{"formula": "CrAg2O4", "sg": "Fddd, #70", "xc": "r²SCAN", "C44 [GPa]": 3.0, "C55 [GPa]": 20.5, "C66 [GPa]": 6.6}